Within r2SCAN, ordered MoAs<sub>0.5</sub>P<sub>0.5</sub> in Pmm2, #25 (superlattice period 2 + 2) is found to have a mean interatomic distance between arsenic and its 6 nearest neighbouring atoms of 2.535 Å.